Relaxed structures from a DFT study of these cases:
- an O vacancy with 2 N in place of 2 O beside it near the interface of orthorhombic HfO2(100) on amorphous SiO2
- an O vacancy near the interface of orthorhombic HfO2(100) on amorphous SiO2

They can include metastable forms and reference structures, such as a clean host or a free molecule. Learned potentials proposed many of the starting structures, and made any amorphous part.

A periodic cell (Hf50N2O171Si37, charge +2), relaxed in r2SCAN:
260
Lattice="11.2608 0 0 0.0512 11.2991 0 0 0 25.829" pbc="T T T"
O 6.674 1.08 0.125
O 2.835 6.006 0.158
O 4.899 7.646 0.22
O 9.237 1.903 0.295
O 0.289 6.75 0.327
O 7.2 8.837 0.274
O 4.82 4.123 0.413
O 2.41 10.905 0.362
Hf 2.383 1.822 0.908
Hf 9.043 4.107 0.921
Hf 1.053 4.931 0.881
Hf 3.512 9.286 1.053
Hf 11.221 8.58 1.153
Hf 6.774 10.688 1.225
Hf 5.858 2.779 1.331
Hf 4.59 5.863 1.255
Hf 10.406 0.601 1.395
Hf 8.168 7.38 1.392
O 8.729 10.687 1.739
O 4.202 1.581 1.771
O 10.836 3.691 1.822
O 6.522 6.177 1.868
O 1.817 8.417 1.883
O 0.92 1.087 2.426
O 7.652 3.317 2.403
O 1.999 3.392 2.409
O 5.307 10.053 2.397
O 9.872 7.9 2.54
O 8.831 5.584 2.575
O 6.453 1.01 2.711
O 3.22 5.57 2.654
O 4.121 7.896 2.659
O 10.978 10.184 2.66
O 5.277 3.966 3.035
O 0.704 6.103 2.953
O 7.46 8.605 3.017
O 2.996 10.675 3.016
O 9.748 1.608 3.1
Hf 4.578 0.504 3.575
Hf 0.242 2.834 3.569
Hf 7.004 5.09 3.615
Hf 2.377 7.288 3.579
Hf 9.212 9.656 3.679
Hf 5.604 8.553 3.95
Hf 7.908 1.805 3.981
Hf 3.397 4.05 3.975
Hf 10.243 6.278 3.982
Hf 1.242 10.832 3.951
O 3.46 1.949 4.456
O 10.28 4.215 4.511
O 5.783 6.49 4.484
O 1.24 8.745 4.519
O 8.052 11.049 4.532
O 0.489 1.279 5.003
O 7.258 3.551 5.04
O 9.506 8.076 5.039
O 5.019 10.312 5.022
O 2.713 5.797 5.089
O 1.64 3.535 5.196
O 8.405 5.809 5.217
O 6.128 1.288 5.297
O 3.91 8.04 5.289
O 10.648 10.333 5.255
O 4.639 4.242 5.707
O 0.141 6.517 5.724
O 6.893 8.79 5.71
O 2.435 11.035 5.718
O 9.107 2.018 5.751
Hf 2.27 1.786 6.223
Hf 9.058 4.074 6.25
Hf 4.54 6.297 6.239
Hf 11.294 8.597 6.231
Hf 6.814 10.845 6.252
Hf 10.282 0.618 6.577
Hf 5.842 2.867 6.604
Hf 1.332 5.117 6.599
Hf 8.063 7.402 6.571
Hf 3.62 9.641 6.597
O 6.37 6.228 7.141
O 4.086 1.776 7.196
O 10.866 3.974 7.171
O 1.856 8.562 7.187
O 8.61 10.78 7.182
O 0.795 1.128 7.577
O 3.107 5.635 7.632
O 9.822 7.945 7.628
O 7.607 3.431 7.697
O 5.377 10.197 7.666
O 6.481 1.159 7.935
O 1.951 3.363 7.87
O 8.749 5.672 7.855
O 4.216 7.951 7.931
O 10.955 10.155 7.854
O 0.731 6.298 8.334
O 3.04 10.8 8.345
O 9.714 1.752 8.406
O 5.261 3.966 8.384
O 7.456 8.524 8.389
Hf 2.418 7.41 8.825
Hf 4.7 0.631 8.886
Hf 0.154 2.883 8.887
Hf 6.942 5.192 8.867
Hf 9.165 9.685 8.9
Hf 1.179 10.832 9.098
Hf 3.436 3.952 9.202
Hf 10.14 6.484 9.193
Hf 7.888 1.905 9.3
Hf 5.653 8.661 9.301
O 5.704 6.568 9.766
O 3.526 1.935 9.942
O 10.44 4.45 9.902
O 1.345 8.786 9.871
O 8.179 11.184 9.96
O 0.551 1.248 10.103
O 2.745 5.746 10.124
O 9.493 8.14 10.223
O 5.032 10.443 10.294
O 7.297 3.691 10.381
O 8.351 5.938 10.415
O 1.623 3.475 10.516
O 10.684 10.322 10.46
O 6.17 1.453 10.602
O 3.9 8.145 10.691
O 2.219 10.959 10.943
O 4.634 4.198 10.99
O 0.136 6.739 11.038
O 9.184 2.222 11.07
O 6.869 8.914 11.067
Hf 2.14 1.624 11.443
Hf 4.408 6.215 11.355
Hf 9.055 4.251 11.452
Hf 1.243 5.222 11.582
Hf 0.236 8.755 11.618
Hf 6.732 10.945 11.645
Hf 9.992 0.466 11.718
Hf 8.067 7.491 11.867
Hf 3.457 9.76 11.938
Hf 5.971 3.009 12.071
O 6.101 6.244 12.42
O 10.894 4.119 12.536
O 0.312 1.582 12.623
O 8.409 11.164 12.591
O 9.671 8.348 12.711
N 2.865 6.145 12.82
O 3.364 0.747 12.899
O 8.787 5.745 12.945
N 1.96 8.992 13.023
O 5.988 1.187 13.067
O 5.09 10.226 13.141
O 10.855 10.402 13.096
O 1.973 3.381 13.2
O 7.68 3.613 13.185
Si 0.359 2.98 13.421
O 1.461 6.063 13.357
O 4.567 3.351 13.486
O 7.244 7.999 13.703
Si 4.719 0.44 13.772
Si 6.205 6.838 13.979
Si 10.057 9.296 13.996
Si 8.11 4.896 14.182
Si 3.23 3.569 14.336
Si 3.27 6.434 14.506
O 4.731 7.154 14.5
O 11.224 8.402 14.679
Si 1.559 8.718 14.695
O 6.786 5.579 14.817
O 11.084 2.886 14.883
O 3.218 4.957 15.148
O 8.98 9.625 15.128
O 2.367 7.46 15.309
O 4.645 0.668 15.374
O 2.815 2.417 15.395
O 9.136 4.847 15.415
O 0.242 0.464 15.863
O 1.731 9.768 15.947
Si 10.963 1.924 16.182
Si 4.016 1.858 16.339
O 9.443 7.341 16.417
O 9.399 1.772 16.525
O 4.987 3.161 16.485
Si 9.175 8.934 16.609
Si 9.478 5.764 16.744
Si 0.612 10.515 16.856
O 10.52 9.647 17.195
O 7.401 3.169 17.279
O 10.868 5.143 17.291
O 0.512 2.667 17.359
O 7.805 9.174 17.46
Si 5.932 3.632 17.723
O 3.564 1.43 17.83
Si 8.599 2.271 17.837
O 8.474 5.534 17.957
Si 11.049 3.825 18.234
O 5.958 5.202 18.157
O 1.111 11.106 18.287
O 7.983 1.018 18.64
O 9.64 3.158 18.721
Si 7.105 8.924 18.927
O 5.475 2.748 18.991
Si 7.266 5.818 18.957
O 5.487 9.046 19.179
Si 4.174 1.846 19.302
O 7.351 7.381 19.3
O 0.716 4.188 19.472
O 10.107 0.018 19.707
O 1.264 6.822 19.669
Si 0.431 10.872 19.756
Si 8.522 0.128 19.881
O 7.845 9.982 19.909
O 4.634 0.504 20.048
O 0.509 9.291 19.977
O 3.061 8.69 20.346
O 3.247 2.656 20.374
O 7.448 5.044 20.357
Si 1.187 5.385 20.414
Si 1.525 8.184 20.515
Si 4.667 8.752 20.571
O 1.081 0.366 20.982
O 2.67 5.118 20.963
O 8.22 0.92 21.24
O 5.104 4.279 21.191
O 5.161 7.396 21.315
Si 3.58 3.884 21.418
Si 4.7 0.164 21.636
Si 6.604 4.59 21.655
O 0.178 5.49 21.679
O 5.043 9.888 21.667
O 1.056 7.927 22.054
O 7.301 3.255 22.218
O 3.304 0.46 22.347
Si 7.333 1.654 22.341
Si 1.711 0.631 22.444
O 5.84 1.041 22.368
O 6.491 5.742 22.798
Si 0.425 6.625 22.806
Si 5.447 6.983 22.857
O 3.387 3.648 23.016
O 1.389 2.107 23.052
O 4.069 6.659 23.635
O 1.234 10.88 23.587
O 10.321 6.785 23.652
O 6.15 8.187 23.72
O 8.088 1.375 23.755
O 1.573 6.21 23.853
Si 2.485 2.81 24.063
Si 2.798 6.94 24.627
O 3.279 1.707 24.924
O 2.62 8.468 25.138
Si 7.878 1.915 25.229
Si 10.102 6.432 25.229
Si 5.837 8.667 25.209
Si 1.125 11.062 25.174
O 1.838 3.551 25.426
O 10.594 4.771 25.462
O 7.384 3.416 25.592
O 5.167 10.095 25.597
O 0.56 1.226 25.719
O 8.562 5.886 25.797
O 9.604 7.981 25.826
O 11.137 10.225 25.825

A periodic cell (Hf50N2O171Si37, charge +2), relaxed in r2SCAN:
260
Lattice="11.2608 0 0 0.0512 11.2991 0 0 0 25.829" pbc="T T T"
O 9.601 7.991 0
O 11.137 10.24 0.001
O 6.668 1.09 0.142
O 2.831 6.02 0.183
O 4.893 7.657 0.233
O 9.231 1.917 0.32
O 0.285 6.761 0.341
O 7.196 8.851 0.295
O 4.809 4.137 0.448
O 2.408 10.92 0.379
Hf 2.38 1.84 0.924
Hf 9.037 4.122 0.94
Hf 1.044 4.94 0.894
Hf 3.503 9.294 1.067
Hf 11.216 8.595 1.161
Hf 4.583 5.882 1.283
Hf 6.769 10.703 1.251
Hf 10.405 0.616 1.415
Hf 5.852 2.791 1.357
Hf 8.167 7.389 1.406
O 4.192 1.592 1.795
O 10.832 3.7 1.839
O 8.725 10.701 1.755
O 6.517 6.186 1.886
O 1.81 8.43 1.901
O 0.917 1.103 2.45
O 7.646 3.333 2.426
O 1.996 3.409 2.427
O 5.301 10.072 2.427
O 9.867 7.915 2.548
O 8.83 5.596 2.582
O 6.445 1.029 2.727
O 3.227 5.586 2.697
O 4.117 7.909 2.664
O 10.975 10.198 2.672
O 0.703 6.112 2.973
O 7.451 8.613 3.033
O 9.743 1.617 3.124
O 5.269 3.964 3.073
O 2.987 10.686 3.054
Hf 4.571 0.523 3.599
Hf 0.236 2.849 3.591
Hf 6.996 5.101 3.635
Hf 2.374 7.305 3.598
Hf 9.203 9.671 3.693
Hf 7.897 1.818 4.004
Hf 3.389 4.059 4.009
Hf 10.239 6.287 3.996
Hf 5.593 8.571 3.969
Hf 1.231 10.845 3.977
O 3.443 1.955 4.49
O 10.263 4.221 4.524
O 5.761 6.501 4.505
O 1.219 8.752 4.529
O 8.021 11.056 4.539
O 0.479 1.296 5.038
O 9.494 8.084 5.043
O 7.243 3.562 5.065
O 2.698 5.816 5.133
O 5 10.334 5.059
O 1.632 3.548 5.221
O 8.389 5.816 5.206
O 6.105 1.311 5.307
O 3.886 8.068 5.285
O 10.635 10.346 5.266
O 6.863 8.802 5.728
O 9.089 2.019 5.778
O 4.603 4.248 5.758
O 0.121 6.511 5.758
O 2.399 11.037 5.769
Hf 11.291 8.605 6.244
Hf 2.261 1.8 6.264
Hf 9.039 4.081 6.263
Hf 4.51 6.325 6.259
Hf 6.786 10.869 6.266
Hf 10.29 0.632 6.596
Hf 5.807 2.872 6.644
Hf 1.326 5.117 6.638
Hf 8.043 7.401 6.559
Hf 3.601 9.651 6.628
O 6.34 6.213 7.144
O 4.069 1.724 7.233
O 10.868 3.949 7.173
O 1.855 8.536 7.192
O 8.604 10.781 7.159
O 0.802 1.134 7.631
O 9.803 7.947 7.615
O 7.572 3.438 7.711
O 3.104 5.65 7.71
O 5.365 10.213 7.726
O 8.713 5.67 7.812
O 6.458 1.164 7.922
O 1.974 3.379 7.915
O 4.216 7.956 7.896
O 10.956 10.165 7.856
O 9.715 1.719 8.438
O 0.731 6.253 8.388
O 7.445 8.489 8.382
O 3.023 10.772 8.441
O 5.211 3.931 8.486
Hf 4.691 0.65 8.944
Hf 0.163 2.891 8.913
Hf 6.875 5.217 8.886
Hf 2.446 7.394 8.855
Hf 9.129 9.71 8.87
Hf 10.104 6.451 9.135
Hf 1.156 10.813 9.142
Hf 7.873 1.898 9.278
Hf 3.382 4.023 9.343
Hf 5.641 8.661 9.293
O 10.311 4.393 9.812
O 5.598 6.586 9.755
O 1.22 8.728 9.789
O 8.027 11.137 9.858
O 3.492 1.943 10.028
O 0.556 1.24 10.179
O 9.533 8.169 10.198
O 2.709 5.805 10.28
O 8.346 5.943 10.346
O 7.255 3.691 10.364
O 4.953 10.436 10.41
O 10.603 10.388 10.438
O 1.569 3.546 10.531
O 6.135 1.437 10.56
O 3.811 8.188 10.619
O 6.863 8.899 11.01
O 9.079 2.156 11.1
O 11.187 6.669 11.067
O 2.083 10.792 11.144
O 4.536 4.295 11.223
Hf 9.005 4.242 11.44
Hf 2.115 1.587 11.526
Hf 4.398 6.393 11.531
Hf 0.113 8.753 11.489
Hf 6.827 10.917 11.626
Hf 1.106 5.302 11.658
Hf 10.13 0.556 11.787
Hf 8.111 7.484 11.785
Hf 5.984 2.985 12.007
Hf 3.587 9.73 11.993
O 6.354 6.212 12.166
O 10.833 3.966 12.337
O 8.555 11.044 12.531
O 0.338 1.656 12.736
N 2.255 6.878 12.723
O 9.687 8.356 12.696
O 3.43 0.609 12.88
O 8.822 5.755 12.935
O 6.146 1.123 13.016
N 1.982 8.402 12.968
O 2.14 3.143 13.079
O 11.036 10.315 13.069
O 7.578 3.694 13.163
O 5.185 10.23 13.204
O 4.627 7.457 13.355
O 4.692 2.974 13.545
Si 0.447 3.194 13.489
Si 6.137 6.998 13.65
O 7.285 8.086 13.575
Si 4.833 0.483 13.759
O 0.942 5.028 13.858
Si 10.071 9.311 13.958
Si 7.946 5.022 14.13
Si 3.345 3.446 14.204
Si 2.195 6.016 14.234
O 3.446 5.029 14.476
O 6.579 5.775 14.645
O 11.158 8.355 14.707
Si 1.488 8.504 14.784
O 11.066 2.873 14.893
O 9.017 9.668 15.111
O 4.688 0.76 15.358
O 8.879 4.914 15.435
O 2.068 7.111 15.386
O 2.854 2.567 15.464
O 0.364 0.434 15.854
O 1.772 9.637 15.916
Si 11.019 1.886 16.165
Si 4.078 1.942 16.348
O 9.401 7.351 16.424
O 9.465 1.677 16.55
O 5.039 3.25 16.51
Si 9.191 8.954 16.591
Si 9.423 5.766 16.728
Si 0.673 10.469 16.841
O 10.842 5.082 17.131
O 10.569 9.626 17.167
O 0.56 2.642 17.347
O 7.461 3.158 17.274
O 7.844 9.23 17.47
Si 6.013 3.658 17.747
O 3.628 1.475 17.827
Si 8.652 2.244 17.829
O 8.579 5.544 18.063
Si 11.073 3.831 18.163
O 6.053 5.223 18.187
O 1.183 11.039 18.276
O 8.007 1.029 18.665
O 9.691 3.146 18.697
Si 7.151 8.959 18.941
O 5.54 2.77 19.009
Si 7.336 5.849 19.014
O 5.53 9.066 19.197
Si 4.231 1.873 19.307
O 7.409 7.42 19.312
O 0.728 4.268 19.387
O 10.158 0.044 19.677
O 1.3 6.858 19.67
Si 0.477 10.877 19.753
Si 8.573 0.149 19.899
O 7.894 10.005 19.934
O 4.667 0.521 20.049
O 0.527 9.304 20.026
O 3.291 2.675 20.373
O 7.484 5.098 20.427
Si 1.202 5.411 20.39
O 3.094 8.714 20.361
Si 1.56 8.202 20.542
Si 4.702 8.768 20.586
O 2.678 5.119 20.95
O 1.125 0.383 20.974
O 5.126 4.307 21.209
O 8.287 0.944 21.263
O 5.186 7.409 21.334
Si 3.601 3.902 21.425
Si 4.731 0.182 21.638
Si 6.62 4.612 21.698
O 0.195 5.501 21.66
O 5.074 9.907 21.678
O 1.096 7.919 22.077
O 7.321 3.27 22.239
O 3.335 0.482 22.353
Si 1.74 0.648 22.448
O 5.88 1.053 22.36
Si 7.372 1.669 22.353
Si 0.441 6.617 22.812
O 6.486 5.752 22.85
Si 5.448 7 22.883
O 3.398 3.667 23.023
O 1.409 2.122 23.052
O 4.061 6.681 23.646
O 1.255 10.902 23.595
O 10.334 6.779 23.655
O 6.147 8.208 23.74
O 8.101 1.388 23.779
O 1.576 6.195 23.871
Si 2.496 2.829 24.073
Si 2.792 6.946 24.646
O 3.285 1.727 24.94
Si 10.101 6.442 25.236
O 2.606 8.475 25.154
Si 5.834 8.682 25.231
Si 1.126 11.08 25.184
Si 7.874 1.927 25.252
O 1.838 3.568 25.434
O 10.589 4.779 25.478
O 7.376 3.427 25.614
O 5.16 10.108 25.622
O 0.56 1.242 25.734
O 8.559 5.898 25.806

A periodic cell (Hf50N2O171Si37, charge +3, net moment 1 μB), relaxed in r2SCAN:
260
Lattice="11.2608 0 0 0.0512 11.2991 0 0 0 25.829" pbc="T T T"
O 11.139 10.234 0.015
O 6.702 1.106 0.145
O 2.799 6.003 0.054
O 4.684 7.795 0.216
O 9.257 1.938 0.337
O 0.308 6.752 0.294
O 7.122 8.825 0.298
O 2.426 10.853 0.339
O 4.82 4.193 0.454
Hf 2.406 1.846 0.939
Hf 1.033 4.932 0.922
Hf 9.046 4.134 0.952
Hf 4.569 5.973 1.216
Hf 11.26 8.576 1.154
Hf 6.822 10.731 1.249
Hf 3.626 9.516 1.342
Hf 10.435 0.619 1.416
Hf 5.863 2.828 1.35
Hf 8.178 7.405 1.389
O 8.763 10.697 1.736
O 4.229 1.586 1.799
O 1.926 8.426 1.762
O 10.843 3.712 1.86
O 6.494 6.226 1.852
O 7.669 3.346 2.427
O 2.012 3.414 2.436
O 0.961 1.097 2.452
O 9.898 7.922 2.535
O 5.365 10.106 2.47
O 3.235 5.6 2.61
O 8.824 5.622 2.578
O 6.495 1.047 2.726
O 4.168 7.937 2.728
O 11.019 10.195 2.665
O 0.724 6.151 2.924
O 7.496 8.627 3.032
O 3.049 10.697 3.037
O 9.781 1.617 3.124
O 5.301 3.95 3.082
Hf 0.268 2.856 3.606
Hf 7.014 5.113 3.63
Hf 2.405 7.304 3.593
Hf 4.665 0.583 3.657
Hf 9.248 9.677 3.692
Hf 7.947 1.842 4.01
Hf 3.425 4.081 3.983
Hf 10.261 6.305 3.99
Hf 5.667 8.57 4.016
Hf 1.252 10.87 3.988
O 3.483 1.983 4.476
O 10.312 4.243 4.521
O 5.812 6.515 4.498
O 1.268 8.77 4.479
O 8.075 11.072 4.543
O 0.514 1.308 5.029
O 9.541 8.101 5.042
O 7.285 3.586 5.06
O 2.749 5.827 5.073
O 5.054 10.348 5.06
O 1.674 3.557 5.218
O 8.444 5.831 5.206
O 6.138 1.323 5.297
O 3.94 8.072 5.3
O 10.692 10.362 5.256
O 4.647 4.263 5.727
O 0.186 6.538 5.71
O 6.931 8.819 5.738
O 2.461 11.06 5.728
O 9.132 2.04 5.775
Hf 0.079 8.616 6.242
Hf 2.303 1.816 6.268
Hf 9.084 4.101 6.274
Hf 4.565 6.332 6.267
Hf 6.846 10.887 6.277
Hf 10.33 0.65 6.606
Hf 5.847 2.908 6.644
Hf 1.357 5.129 6.62
Hf 8.113 7.409 6.578
Hf 3.653 9.665 6.619
O 6.416 6.224 7.107
O 4.119 1.76 7.224
O 10.904 3.975 7.183
O 1.894 8.583 7.171
O 8.649 10.809 7.194
O 0.838 1.145 7.59
O 3.133 5.659 7.649
O 9.878 7.954 7.636
O 7.623 3.455 7.707
O 5.428 10.223 7.707
O 8.785 5.687 7.837
O 10.998 10.181 7.836
O 6.519 1.174 7.94
O 1.994 3.386 7.921
O 4.257 7.968 7.875
O 0.763 6.274 8.329
O 9.758 1.764 8.445
O 5.253 3.975 8.417
O 7.524 8.53 8.367
O 3.092 10.81 8.384
Hf 2.476 7.407 8.84
Hf 4.739 0.668 8.939
Hf 0.198 2.894 8.932
Hf 6.947 5.227 8.876
Hf 9.21 9.707 8.87
Hf 1.238 10.798 9.122
Hf 10.201 6.436 9.192
Hf 7.914 1.947 9.312
Hf 3.428 4.029 9.309
Hf 5.705 8.689 9.254
O 5.702 6.631 9.652
O 1.271 8.744 9.782
O 10.375 4.404 9.899
O 3.567 1.954 10.046
O 8.265 11.225 9.99
O 0.654 1.228 10.096
O 2.729 5.809 10.187
O 9.619 8.158 10.247
O 7.282 3.717 10.374
O 8.398 5.965 10.376
O 10.69 10.344 10.399
O 5.029 10.448 10.368
O 3.805 8.193 10.54
O 6.189 1.45 10.571
O 1.63 3.488 10.603
O 6.958 8.973 10.945
O 4.654 4.324 11.022
O 2.242 10.819 11.048
O 9.104 2.213 11.147
O 0.167 6.68 11.061
Hf 4.457 6.392 11.383
Hf 2.16 1.538 11.502
Hf 8.988 4.277 11.498
Hf 0.146 8.727 11.496
Hf 6.793 10.969 11.647
Hf 9.941 0.435 11.677
Hf 1.192 5.169 11.781
Hf 8.164 7.539 11.794
Hf 5.878 3.049 12.037
Hf 3.689 9.68 12.016
O 6.342 6.359 12.125
O 10.794 3.955 12.508
O 0.264 1.436 12.594
O 8.462 11.065 12.643
N 3.017 5.733 12.796
O 9.785 8.222 12.791
O 3.432 0.636 12.949
O 8.732 5.796 12.966
O 10.952 10.281 13.014
O 6.059 1.268 13.057
O 4.592 7.812 13.058
N 1.988 8.988 13.138
O 7.393 3.811 13.175
O 5.297 10.304 13.157
O 1.844 3.167 13.265
Si 0.216 2.816 13.414
O 4.412 3.265 13.481
Si 6.049 7.239 13.537
O 7.264 8.249 13.513
O 0.776 5.872 13.697
Si 4.84 0.483 13.796
Si 10.141 9.248 14.017
Si 7.741 5.153 14.121
Si 2.25 5.978 14.331
Si 3.1 3.365 14.388
O 6.387 6.001 14.569
O 10.848 2.66 14.835
O 11.288 8.45 14.837
Si 1.617 8.677 14.857
O 2.487 7.343 15.144
O 9.057 9.637 15.132
O 2.799 4.732 15.191
O 4.806 0.655 15.406
O 2.82 2.185 15.45
O 8.604 4.955 15.454
O 0.264 0.303 15.899
Si 10.889 1.744 16.176
O 1.835 9.632 16.157
Si 4.086 1.781 16.385
O 9.351 7.335 16.39
O 4.954 3.165 16.499
O 9.356 1.533 16.61
Si 9.166 8.932 16.618
Si 9.315 5.753 16.692
O 10.728 5.006 16.975
Si 0.628 10.408 16.964
O 0.472 2.592 17.255
O 7.395 3.11 17.264
O 10.527 9.554 17.281
O 7.798 9.217 17.465
Si 5.946 3.638 17.707
O 3.674 1.345 17.884
Si 8.568 2.198 17.857
Si 10.998 3.803 18.051
O 6.017 5.216 18.092
O 8.566 5.551 18.086
O 1.1 11.035 18.383
O 7.913 1.025 18.74
O 9.643 3.122 18.657
Si 7.088 8.947 18.926
O 5.482 2.822 19.018
Si 7.27 5.831 18.972
O 0.7 4.303 19.214
O 5.471 9.105 19.187
Si 4.238 1.853 19.345
O 7.298 7.398 19.281
O 1.287 6.883 19.634
O 10.074 0.016 19.748
Si 0.394 10.868 19.849
Si 8.488 0.114 19.945
O 7.837 9.958 19.948
O 4.763 0.567 20.14
O 0.479 9.307 20.195
Si 1.114 5.406 20.281
O 3.256 2.643 20.383
O 7.4 5.057 20.374
O 3.059 8.727 20.385
Si 1.545 8.18 20.577
Si 4.67 8.794 20.581
O 1.042 0.429 21.027
O 2.528 5.057 20.958
O 5.025 4.386 21.202
O 8.186 0.885 21.315
O 5.179 7.429 21.302
Si 3.524 3.893 21.417
O 11.273 5.496 21.481
Si 4.721 0.18 21.714
Si 6.546 4.606 21.66
O 5.031 9.899 21.713
O 1.159 7.768 22.117
O 7.202 3.246 22.208
O 3.293 0.481 22.36
Si 7.314 1.657 22.399
Si 1.703 0.654 22.475
O 5.844 1.001 22.532
Si 0.367 6.465 22.724
O 6.495 5.766 22.809
Si 5.438 6.991 22.834
O 3.382 3.64 23.025
O 1.376 2.114 23.113
O 4.027 6.565 23.52
O 10.326 6.722 23.636
O 1.244 10.876 23.608
O 1.503 5.813 23.692
O 8.139 1.454 23.785
O 6.026 8.202 23.768
Si 2.493 2.817 24.095
Si 2.688 6.65 24.4
O 2.258 8.22 24.784
O 3.3 1.721 24.957
Si 10.107 6.434 25.227
Si 5.738 8.731 25.247
Si 1.126 11.066 25.192
Si 7.904 1.954 25.263
O 1.858 3.55 25.48
O 10.593 4.769 25.496
O 7.386 3.447 25.631
O 5.147 10.187 25.682
O 0.59 1.231 25.753
O 8.568 5.904 25.803
O 9.622 7.995 25.82
